Simulation summary

Q: What does r²SCAN give for Ti$_2$Nb$_2$CN$_3$ (Cmmm)?
A: The DOS near E$_F$ (about ±0.2 eV) is 0.376 states/eV per atom.

Task: estimate the r²SCAN result for B$_5$AlN$_6$ (R3).
Answer: conduction-band effective mass 0.45 mₑ